Sr2Rh4GaSb3 (001) surface (P-4m2), top layer Sr, then Rh / r2SCAN / workfunction 2.09 eV